Computed values

compound; space group; method; result
AcRh₂Sn₂; P4/nmm, tetragonal; r²SCAN; volume per atom 22.7 Å^3/atom
Tl₂SnO₃; Pnma, orthorhombic; r²SCAN; "mass per unit volume 9.10 g/cm³; E_hull (compound itself excluded from the hull) -27 meV/atom; E_coh 3.95 eV per atom"